When V(PO4)F in C2/c is calculated with r2SCAN+U (remark: without LO-TO splitting), the highest Γ-point phonon frequency is 1153 1/cm.
We ran r2SCAN+U+rVV10 on triclinic MnS6Ta2 in P-1 (remark: without LO-TO splitting) and found that its highest Γ-point phonon frequency is 411 1/cm.
We ran DFT-r2SCAN on triclinic As2La4O4S5 in P1 (remark: without LO-TO splitting) and found that its highest Γ-point phonon frequency is 471 1/cm.
When α-BaZn2As2 in Pnma is calculated with DFT-r2SCAN (remark: without LO-TO splitting), the highest Γ-point phonon frequency is 225 1/cm.
When CoSb2F12 in P-1 is calculated with r2SCAN+U+rVV10 (remark: without LO-TO splitting), the highest Γ-point phonon frequency is 706 1/cm.
We ran r2SCAN+U on Mg14ZnFeO16 in P4/mmm (remark: without LO-TO splitting) and found that its highest Γ-point phonon frequency is 629 1/cm.
When Na3BiMg2O6 in C2/m is calculated with DFT-r2SCAN (remark: without LO-TO splitting), the highest Γ-point phonon frequency is 568 1/cm.
When chalcopyrite zinc tin nitride is calculated with DFT-r2SCAN (remark: without LO-TO splitting), the highest Γ-point phonon frequency is 662 1/cm.
We ran DFT-r2SCAN on orthorhombic RhPO4 (rhodium orthophosphate) in Imma (remark: without LO-TO splitting) and found that its highest Γ-point phonon frequency is 1175 1/cm.
We ran r2SCAN+U on Ba4FeRuO8 in Cmmm (remark: without LO-TO splitting) and found that its highest Γ-point phonon frequency is 685 1/cm.
When tetragonal GaMnO6Ta in P4_2nm is calculated with r2SCAN+U (remark: without LO-TO splitting), the highest Γ-point phonon frequency is 846 1/cm.
When monoclinic Ag3P2S8Y in C2/c is calculated with DFT-r2SCAN (remark: without LO-TO splitting), the highest Γ-point phonon frequency is 576 1/cm.
We ran PBEsol+U on orthorhombic MoNbO4 in Cmmm (remark: has imaginary modes; without LO-TO splitting) and found that its highest Γ-point phonon frequency is 764 1/cm.
We ran DFT-r2SCAN on TaO(PO4) in P4/n (remark: without LO-TO splitting) and found that its highest Γ-point phonon frequency is 1182 1/cm.
When monoclinic HfO6Ti2 in C2/m is calculated with DFT-r2SCAN (remark: has imaginary modes; without LO-TO splitting), the highest Γ-point phonon frequency is 810 1/cm.
When monoclinic SeSr4Te3 in P2/c is calculated with r2SCAN+rVV10 (remark: without LO-TO splitting), the highest Γ-point phonon frequency is 157 1/cm.
We ran DFT-r2SCAN on hexagonal Al3C5Hf3 in P6_3/mmc (remark: has imaginary modes; without LO-TO splitting) and found that its highest Γ-point phonon frequency is 821 1/cm.
We ran DFT-r2SCAN on NP-LaPtSn (remark: without LO-TO splitting) and found that its highest Γ-point phonon frequency is 174 1/cm.
We ran DFT-r2SCAN on monoclinic Ba2Li3N4Nb in C2/c (remark: without LO-TO splitting) and found that its highest Γ-point phonon frequency is 811 1/cm.
We ran DFT-r2SCAN on monoclinic K3MoO7P in C2/m (remark: without LO-TO splitting) and found that its highest Γ-point phonon frequency is 1141 1/cm.
When monoclinic CuO8Ta2Zn2 in C2/c is calculated with DFT-r2SCAN (remark: has imaginary modes; without LO-TO splitting), the highest Γ-point phonon frequency is 845 1/cm.
We ran r2SCAN+U on MnSO3 in R-3 (remark: without LO-TO splitting) and found that its highest Γ-point phonon frequency is 979 1/cm.
When monoclinic CdMgSe2 in Cm is calculated with r2SCAN+rVV10 (remark: without LO-TO splitting), the highest Γ-point phonon frequency is 298 1/cm.
We ran DFT-r2SCAN on Gd3(BO3)2F3 in C2/c (remark: without LO-TO splitting) and found that its highest Γ-point phonon frequency is 1386 1/cm.
When cubic AlFeIrTi in F-43m is calculated with DFT-r2SCAN (remark: without LO-TO splitting), the highest Γ-point phonon frequency is 345 1/cm.
We ran PBEsol+U on rhombohedral Ca4IrO6 in R-3c (remark: without LO-TO splitting) and found that its highest Γ-point phonon frequency is 639 1/cm.
We ran DFT-r2SCAN on monoclinic AuO8P2Sb in C2/m (remark: has imaginary modes; without LO-TO splitting) and found that its highest Γ-point phonon frequency is 1282 1/cm.
We ran r2SCAN+U on monoclinic Ba3MoO9Zr2 in C2/m (remark: without LO-TO splitting) and found that its highest Γ-point phonon frequency is 784 1/cm.
We ran DFT-r2SCAN on Ba8CaB6N12 in Pm-3m (remark: has imaginary modes; without LO-TO splitting) and found that its highest Γ-point phonon frequency is 1726 1/cm.
We ran DFT-r2SCAN on C49 hafnium digermanide (remark: without LO-TO splitting) and found that its highest Γ-point phonon frequency is 240 1/cm.
When triclinic N2OSrW in P1 is calculated with DFT-r2SCAN (remark: without LO-TO splitting), the highest Γ-point phonon frequency is 1048 1/cm.
When orthorhombic CGeV3 in Cmcm is calculated with DFT-r2SCAN (remark: without LO-TO splitting), the highest Γ-point phonon frequency is 724 1/cm.